First-principles data

gaseous [YF3]2
functional: PBE0-D3(BJ)
shortest Y-F distance, centre to ligand: 1.979 angstrom
longest yttrium-fluorine distance from centre to ligand: 2.190 angstrom
IAO atomic charge at the Y centre: 1.67 e
QTAIM charge on the central Y: 2.35 e
central atom–central atom distance: 3.511 angstrom